rhombohedral Al1 Ga4 P5 (space group R3m, rhombohedral) by HSE06 => computed minimum direct band gap 2.691 eV
rhombohedral F6 Na8 S1 (space group R-3, rhombohedral), in the Ag8SF6 lattice by r2SCAN+D4 => computed minimum direct band gap 3.503 eV
trigonal Al2 As1 B2 P3 (space group P3m1, trigonal) by HISS => computed minimum direct band gap 2.312 eV
orthorhombic Cd2 Mg1 S3 (space group Immm, orthorhombic) by HSE06 => computed minimum direct band gap 1.698 eV
rhombohedral F3 Na3 O3 Te1 (space group R3, rhombohedral), pressurized to 3 GPa by HLE17 => computed minimum direct band gap 3.290 eV
rhombohedral As1 B2 Sb1 (space group R3m, rhombohedral) by evGW0@r2SCAN => computed minimum direct band gap 2.013 eV
trigonal Cr2 S3 Se1 (space group P3m1, trigonal), pressurized to 2 GPa by r2SCANh => computed minimum direct band gap 1.035 eV
SrCaCl2Br2 (space group P-1) by HSE12 => computed minimum direct band gap 6.588 eV
WMo2Se2Te4 (space group P-6m2), -4.5% biaxial strain in the (0001) plane, other dimensions held by HSE06 => computed minimum direct band gap 1.370 eV
TaNS (space group C2/m) by BLYP => computed minimum direct band gap 1.757 eV
monoclinic As3 P1 Si2 Zn2 (space group C2, monoclinic) by r2SCAN+D4 => computed minimum direct band gap 1.404 eV
rhombohedral Cd4 Hg1 S2 Te3 (space group R3m, rhombohedral) by r2SCAN (remark: doubtful: the gap is so narrow that the bands may be crossed or inverted) => computed minimum direct band gap 0.084 eV